First-principles data

formula & symmetry & system & method & remark & result & measured \\
\hline
InAlGa2PAs3 & Pm & - & PBE+D3(BJ) & - & ΔE$_{mix}$ vs. Pm InGa$_3$PAs$_3$ and Pm InAl$_3$PAs$_3$ -3.365 meV per atom & - \\
Hf$_3$Sn$_4$GeN$_8$ & Pm & - & optB88-vdW & - & formation energy from the elements -0.75 eV per atom & - \\
ordered Zr$_{0.5}$Ti$_{0.5}$Si & P2$_1$/m & - & DFT-LDA & - & electronic density of states near the Fermi level (within about 0.4 eV) 0.364 states/eV per atom & - \\
Al$_2$CuNi(110) slab & P4/mmm & film 6.1 angstroms in thickness & DFT (PBE) & - & electronic density of states near the Fermi level (within about 0.2 eV) 0.412 states/eV per atom & - \\
dhcp palladium & - & - & LDA+SOC & - & electronic density of states near the Fermi level (within about 0.2 eV) 2.117 states/eV per atom; ⟨v$_F$⟩ 2.295 10⁵ m/s & - \\
MgSr$_2$H$_6$ & P$\bar{3}$m1 & neutral V$_{H}$, calculated in a cell of 27 atoms & PW91 & - & calculated maximum gap around the Fermi energy 1.558 eV; calculated E$_{gap}$ (HOMO-LUMO) 0.545 eV & - \\
lithium titanium silicate & P4/nmm & neutral Li$_{Ti}$, 36-atom simulation cell, with respect to the elemental phases & DFT (PBEsol) & - & E$_f$ 10.57 eV & - \\
CrSi2 & P6422 & (0001) surface, 8.4 Å film & r2SCAN meta-GGA & - & mean nearest-neighbour (NN) spacing 2.387 Å; separation of the film's two opposite outermost atomic planes 6.406 Å; minimum atomic pair distance r$_{min}$ 2.333 Å & - \\
KSbS$_2$(001) slab & C2/c & film 5.8 angstroms in thickness & r2SCAN meta-GGA & - & surface energy 0.15 J m⁻² & - \\
L12 Ir$_3$V & - & neutral Ir$_{V}$, calculated in a cell of 32 atoms & r²SCAN+rVV10 & - & electronic density of states near the Fermi level (within about 0.4 eV) 0.664 states/eV per atom & - \\
CaIn & I4/mmm & (100) surface, 10.9 Å film & PET-OMat-S (machine-learned potential) & - & surface energy 0.80 J m⁻² & - \\
ordered In$_{0.5}$Ga$_{0.5}$As$_{0.5}$Sb$_{0.5}$ & Pmm2 & Cd$_{In}$, 25% Cd doping, -1.5% biaxial strain in the (001) plane ({001} in the parent tetragonal cell) & DFT (PBEsol) & - & a-axis lattice constant 4.226 Å; b 4.260 Å; lattice constant c 6.254 Å; ⟨d$_{NN}$⟩ (dopant site, 4-fold coordination) 2.677 Å; per-atom volume change ΔV/V$_0$ 0.596 % & - \\
Mg$_3$SiO$_5$ & P4/nmm & - & rigid-ion Morse (force field) & - & G$_{VRH}$ 71.00 GPa; isotropic Young's modulus in the Voigt–Reuss–Hill (VRH) scheme 183.3 GPa; c$_{11}$ 259.7 GPa; c$_{12}$ 70.85 GPa; c$_{13}$ 118.2 GPa; c$_{33}$ 185.5 GPa & - \\
ReMoS$_2$Te$_2$ & Imm2 & Bi$_{Re}$, site fraction 1/4 & DFT-LDA & - & electronic density of states near the Fermi level (within about 0.4 eV) 0.453 states/eV per atom & - \\
Al$_5$GaSb$_5$As & Pmm2 & - & r2SCAN meta-GGA & - & crystallographic density D$_x$ 4.352 g/cm^3; mean nearest-neighbour (NN) spacing 2.603 Å; a-axis lattice constant 4.308 Å; b 12.94 Å; lattice constant c 6.080 Å; average bond length from As to its 4 closest atoms 2.515 Å & - \\
lutetium(0001) slab & P6$_3$/mmc & film 8.0 angstroms in thickness & DFT (PBEsol) & - & mean nearest-neighbour (NN) spacing 3.301 Å; separation of the film's two opposite outermost atomic planes 5.266 Å; minimum atomic pair distance r$_{min}$ 3.301 Å & - \\
zincblende germanium carbide & F$\bar{4}$3m & - & DFT (PBE) & - & crystallographic density D$_x$ 5.756 g/cm^3; mean nearest-neighbour (NN) spacing 1.994 Å; average bond length from C to its 4 closest atoms 1.994 Å; average bond length from Ge to its 4 closest atoms 1.994 Å & - \\
Nb$_2$CN(100) slab & Imm2 & film 7.4 angstroms in thickness & r2SCAN meta-GGA & - & mean nearest-neighbour (NN) spacing 2.134 Å; separation of the film's two opposite outermost atomic planes 5.784 Å; minimum atomic pair distance r$_{min}$ 2.008 Å & - \\
Al$_2$GaP$_2$As & P3m1 & neutral Ga$_{As}$, 24-atom simulation cell, with respect to the elemental phases & DFT (PBEsol) & doubtful & E$_f$ 1.92 eV & - \\
ordered Sr$_{0.5}$Ca$_{0.5}$O & P$\bar{6}$m2 & - & DFT (PBE) & doubtful: it includes the strain energy of another functional's geometry & formation energy from the elements -2.68 eV per atom & - \\
K$_2$SBr$_3$I$_3$ & R3m & - & DFT (PBEsol) & - & a-axis lattice constant 7.575 Å; lattice constant c 18.21 Å; crystallographic density D$_x$ 4.022 g/cm^3; mean nearest-neighbour (NN) spacing 2.824 Å; average bond length from K to its 12 closest atoms 3.766 Å & - \\
beta-gallium(II) sulfide & P6$_3$/mmc & two-dimensional crystal, 1L & r²SCAN+D4 & - & electron affinity 3.69 eV & - \\
MoSi & P213 & (001) surface, 9.8 Å film & r2SCAN meta-GGA & - & vacuum work function 4.12 eV & - \\
NaSbSeTe(11$\bar{2}$0) slab & R3m & film 10.6 angstroms in thickness & MACE-MPA-0 (machine-learned potential) & - & surface energy 0.32 J m⁻² & - \\
hcp zinc(0001) slab & P6$_3$/mmc & film 7.4 angstroms in thickness & PET-OMat-S (machine-learned potential) & - & surface energy 0.41 J m⁻² & surface energy = 0.575 J/m² (hcp, single crystal, (0001) face, cleavage) \\
MoV$_2$O$_8$ & - & Sn$_{V}$ (site 2 of 2) in a sheet, site fraction 1/6 & HSE06 hybrid DFT & - & calculated E$_{gap}$ (HOMO-LUMO) 2.798 eV; net spin magnetisation per cell 1 Bohr magnetons; largest on-site spin moment 0.777 Bohr magnetons & - \\
ZrGa2-type Al$_2$Ti(010) slab & - & film 12.0 angstroms in thickness & DFT (PBE) & - & electronic density of states near the Fermi level (within about 0.2 eV) 0.449 states/eV per atom & - \\
cadmium metagermanate(11$\bar{2}$0) slab & R$\bar{3}$c & film 10.6 angstroms in thickness & rev-vdW-DF2 & doubtful: the cells may differ in a second way, such as a distortion that only some of them made, so their differences needn't come from the stated change & valence band maximum below the vacuum level 6.39 eV & - \\
indium phosphide & - & Ge$_{In}$, site fraction 1/27 & r2SCAN meta-GGA & - & calculated maximum gap around the Fermi energy 0.715 eV; calculated E$_{gap}$ (HOMO-LUMO) 0.000 eV & undoped InP (cubic (-43m), F-43m): band gap = 1.35 eV \\
Y4Pt4Sn3Ge & P-43m & - & MACE-MPA-0 (machine-learned potential) & - & formation energy from the elements -1.00 eV per atom & - \\
zircon-type LuVO4 & I41/amd & neutral Lu vacancy, 36-atom cell, from the pure elements & DFT (PBE) & - & E$_f$ 14.88 eV & - \\
Al$_4$YN$_5$(100) slab & C2/m & film 13.0 angstroms in thickness & DFT-LDA & doubtful: the gap is so narrow that the bands may be crossed or inverted & calculated direct band gap 0.599 eV & - \\